DFT results

At the DFT-LDA level, polar orthorhombic (Pca21) Hf0.5Zr0.5O2 with Zn on 9.38% of the cation sites and compensating vacancies on 4.69% of the O sites (stress-free, one quasi-random Zr15Hf14Zn3O61 cell, single domain, axis 1 the long one and 3 along the polarization as counted from fluorite) (remark: not checked against measurements; linear only in small strains) shows a C11 of 337 GPa, a C22 of 355 GPa, a C33 of 353 GPa, a C23 of 123 GPa, a C13 of 114 GPa and a C12 of 146 GPa.

At the r2SCAN+rVV10 level, polar orthorhombic ZrO2 (space group 29) with cation-site Y at 12.5% and compensating O vacancies on 3.12% of the O sublattice ((111) layer strained biaxially by +2%, random alloy modelled by a single Zr28Y4O62 SQS, no domain walls, long axis as 1 and polarization direction as 3, fluorite taken as the nonpolar reference) (remark: not checked against measurements; the polar phase is strongly distorted; a more distorted form of the stress-free polar phase is lower; functionals disagree widely) shows a d33,eff of a clamped film along the film normal of 12.78 pm/V.